Computed values

NaAlSiS4 (I-4), on the lattice of AgAlSiS4
functional: HSE06
remark: doubtful
electron band mass: 0.77 mₑ

C4H10O (P1)
functional: SCC-DFTB+LJ (tight binding)
electron band mass: 1.04 mₑ

Cd5OTe4 (I-4m2), pressurized to 0.5 GPa
functional: AK13
electron band mass: 0.15 mₑ

Na6AsPS8 (Pm), +2% uniaxial deformation along [001]
functional: PBEsol
remark: doubtful
electron band mass: 1.74 mₑ

LaCuF4 (P4/mmm)
functional: WC
electron band mass: 0.59 mₑ

PbH3BCl5NSi (P21/m)
functional: HSE06+D3(BJ)
electron band mass: 0.86 mₑ

PbAs2O6 (P-31m), pressurized to 7.5 GPa
functional: GLLB-SC
electron band mass: 0.41 mₑ

In3Ga2AlP6 (Pm), pressurized to 3 GPa
functional: GLLB-SC
electron band mass: 0.23 mₑ

Bi2SO5 (P1), pressurized to 5 GPa
functional: PBEsol
electron band mass: 0.51 mₑ

Cs2Au2HfSe4 (C222)
functional: LDA
electron band mass: 0.22 mₑ

BP (boron phosphide) (P63/mmc)
functional: rev-vdW-DF2
electron band mass: 0.50 mₑ
measured: BP (zincblende, F-43m): electron mass 0.67 m_e (300 K)

Mg2GeO4 (magnesium orthogermanate) (I4/mmm), pressurized to 16 GPa
functional: GLLB-SC
electron band mass: 0.39 mₑ